r2SCAN+U predicts that olivine LiFeAsO4 (space group Pnma) has a Neel temperature of 32 K, a mean field temperature of 48 K, a Curie Weiss temperature of -61 K, a magnon bandwidth of 7.0 meV and a fastest magnon speed of 2.3 km/s. r2SCAN+U predicts that CoMgO<sub>6</sub>Si<sub>2</sub> (space group C2/c) has a Neel temperature of 18 K, a mean field temperature of 33 K, a Curie Weiss temperature of 19 K, a magnon bandwidth of 10 meV, a fastest magnon speed of 1.0 km/s and a slowest magnon speed of 0.78 km/s. r2SCAN+U predicts that CoO<sub>6</sub>RhSr (space group P1) has a Neel temperature of 63 K, a mean field temperature of 103 K, a Curie Weiss temperature of -84 K, a magnon bandwidth of 39 meV, a fastest magnon speed of 9.6 km/s and a slowest magnon speed of 3.9 km/s. r2SCAN predicts that In<sub>4</sub>La<sub>5</sub>Y<sub>2</sub> (space group P2/m) has a Neel temperature of 96 K, a mean field temperature of 266 K, a Curie Weiss temperature of 224 K and a magnon bandwidth of 670 meV.